Simulation summary

Q: What does r2SCAN-L give for AlPSSe3 (space group P1)?
A: The effective mass of electrons is 0.72 m_e.

Task: estimate the DFT-PBEsol result for tetragonal Y2AlGaO4S2 (space group I4mm).
Answer: effective mass of electrons 0.30 m_e

Q: What does DFT-r2SCAN give for LuAgSe2 (space group P2/m)?
A: The effective mass of electrons is 0.21 m_e.

Q: What does DFT-PBEsol give for rhombohedral Rb4NaH5 (space group R-3m) (remark: doubtful)?
A: The effective mass of electrons is 0.48 m_e.

Task: estimate the r2SCAN+D3(BJ) result for monoclinic CsAgO2 (space group C2/c) (remark: doubtful).
Answer: effective mass of electrons 2.33 m_e

Q: What does DFT-PBEsol give for orthorhombic TeSeO4 (space group Pmc21)?
A: The effective mass of electrons is 0.88 m_e.

Q: What does DFT-r2SCAN give for LiCu3TiS4 (space group P-43m)?
A: The effective mass of electrons is 1.57 m_e.

Q: What does DFT-r2SCAN give for monoclinic Na3TaO4 (space group C2/m) (remark: doubtful)?
A: The effective mass of electrons is 1.07 m_e.

Q: What does DFT-r2SCAN give for monoclinic KTiO3 (space group C2/m) (remark: doubtful)?
A: The effective mass of electrons is 1.39 m_e.

Task: estimate the DFT-PBEsol result for SrSb2SnO6 (space group R3).
Answer: effective mass of electrons 0.90 m_e

Task: estimate the DFT-PBEsol result for rhombohedral CsTl2InCl6 (space group R3).
Answer: effective mass of electrons 1.66 m_e

Q: What does r2SCAN+D3(BJ) give for Ca4TeSeF4 (space group Cmmm) (remark: doubtful)?
A: The effective mass of electrons is 1.42 m_e.

Q: What does DFT-HSE06 give for monoclinic Ga3AlSb3As (space group Cm)?
A: The effective mass of electrons is 0.05 m_e.

Task: estimate the SCAN+rVV10 result for orthorhombic Mg2PbSnS4 (space group Pmm2).
Answer: effective mass of electrons 0.28 m_e

Task: estimate the BLYP result for TiSiO4 (space group Cmmm).
Answer: effective mass of electrons 0.84 m_e

Q: What does DFT-r2SCAN give for SnHg3S4 (space group P-43m)?
A: The effective mass of electrons is 0.30 m_e.

Task: estimate the LAK result for tetragonal LiAgGa2S4 (space group I-42m).
Answer: effective mass of electrons 0.28 m_e

Task: estimate the DFT (LDA) result for rhombohedral ZnPb3Te4 (space group R3m).
Answer: effective mass of electrons 0.57 m_e

Task: estimate the DFT (LDA) result for trigonal CdHgBe4S6 (space group P3m1).
Answer: effective mass of electrons 0.33 m_e

Task: estimate the LAK result for trigonal BaCd2O3 (space group P-3m1).
Answer: effective mass of electrons 0.27 m_e

Q: What does DFT (LDA) give for trigonal Be2PbZnTe4 (space group P3m1)?
A: The effective mass of electrons is 0.49 m_e.

Q: What does vdW-DF3-opt1 give for MgAg2GeSe4 (space group I-4)?
A: The effective mass of electrons is 0.07 m_e.

Task: estimate the DFT (LDA) result for orthorhombic MgAl2Se4 (space group Cccm).
Answer: effective mass of electrons 0.14 m_e

Q: What does DFT-r2SCAN give for orthorhombic Cd2Pb3S3Se2 (space group Imm2)?
A: The effective mass of electrons is 0.72 m_e.